Calculated properties

crystal  system  theory  distance from As to its nearest bonded Ga neighbour [Å]  d_max(As–Ga) [Å]  As–C(ads) bond length [Å]
bare GaAs(110)  surface As atom (bonded to 3 Ga, and to C of the adsorbate; 0.4 Å below the adsorbate-free surface's top heavy atom) beside intact adsorbed hexafluoroacetylacetone (enol), coverage 0.74 per nm²  r²SCAN+rVV10  2.45  2.46  2.05